First-principles data

At the binary-encounter-Bethe (BEB) theory on Hartree-Fock orbitals with an ωB97M-V threshold level, gaseous NiBr (name: nickel monobromide) (remark: not checked against measurements; Hartree-Fock's electronic state may differ from DFT's) shows a ⟨σ_ion v⟩ for Maxwellian electrons at kT_e = 2 eV of 5.2e-16 m³/s, a ⟨σ_ion v⟩ for Maxwellian electrons at kT_e = 3 eV of 3.3e-15 m³/s, a ⟨σ_ion v⟩ for Maxwellian electrons at kT_e = 5 eV of 1.6e-14 m³/s and a ⟨σ_ion v⟩ for Maxwellian electrons at kT_e = 10 eV of 6.8e-14 m³/s.